First-principles data

Task: estimate the SevenNet-0 (machine-learned potential) result for orthorhombic ordered Ba0.5Sr0.5RuO3 (space group Imm2) (+1% biaxial strain in the (001) plane).
Answer: E_strained − E_unstrained 1.694 meV/atom and average of the two in-plane principal stresses (tension taken as positive) 2.051 GPa

Task: estimate the PET-MAD-S 1.6 (machine-learned potential) result for orthorhombic Ag2PdO2 (space group Immm) (+2.25% shear strain between [010] and [001]).
Answer: E_strained − E_unstrained 0.209 meV/atom and shear stress 0.199 GPa

Q: What does GGA-PBEsol give for perovskite NaMgF3 (space group Pnma) (+1.5% biaxial strain in the (001) plane)?
A: The E_strained − E_unstrained is 2.207 meV/atom and the average of the two in-plane principal stresses (tension taken as positive) is 2.050 GPa.

Q: What does rev-vdW-DF2 give for hexagonal BN (space group P-6m2) (-3% biaxial strain in the (0001) plane)?
A: The E_strained − E_unstrained is 59.02 meV/atom and the average of the two in-plane principal stresses (tension taken as positive) is -37.95 GPa.

Q: What does GFN1-xTB (tight binding) give for trigonal ordered In0.5Ga0.5N (space group P3m1) (+1% biaxial strain in the (0001) plane)?
A: The E_strained − E_unstrained is 1.544 meV/atom and the average of the two in-plane principal stresses (tension taken as positive) is 1.585 GPa.

Task: estimate the GGA-PBE result for tetragonal Cu4InAu3Sn4 (space group P4mm) (+0.8% biaxial strain in the (001) plane) (remark: doubtful).
Answer: E_strained − E_unstrained 0.800 meV/atom

Q: What does PBE+D3(BJ) give for cotunnite-type CaH2 (space group Pnma) (-2.4% biaxial strain in the (010) plane)?
A: The E_strained − E_unstrained is 4.304 meV/atom and the average of the two in-plane principal stresses (tension taken as positive) is -2.528 GPa.

Task: estimate the MACE-MPA-0 (machine-learned potential) result for tetragonal Fe (space group I4/mmm) (-1% biaxial strain in the (001) plane) (remark: doubtful).
Answer: E_strained − E_unstrained 0.851 meV/atom and average of the two in-plane principal stresses (tension taken as positive) -1.454 GPa

Task: estimate the GGA-PBEsol result for HfZrSn2Se8 (space group C2) (-3% biaxial strain in the (010) plane, other dimensions held).
Answer: E_strained − E_unstrained 5.940 meV/atom and average of the two in-plane principal stresses (tension taken as positive) -1.032 GPa

Task: estimate the GGA-PBE result for 24R-SiC (space group R3m) (+1.2% biaxial strain in the (0001) plane).
Answer: E_strained − E_unstrained 5.237 meV/atom and average of the two in-plane principal stresses (tension taken as positive) 6.588 GPa

Q: What does GGA-PBE give for monoclinic ordered Ba1.5Sr0.5OI2 (space group Cm) (-2.4% uniaxial strain along [010])?
A: The E_strained − E_unstrained is 2.755 meV/atom and the uniaxial tensile stress (negative in compression) is -0.977 GPa.

Task: estimate the GGA-PBE result for rhombohedral BaYbPBr (space group R3m) (-3.6% uniaxial strain along [0001]) (remark: 4f levels left out).
Answer: E_strained − E_unstrained 5.018 meV/atom and uniaxial tensile stress (negative in compression) -1.342 GPa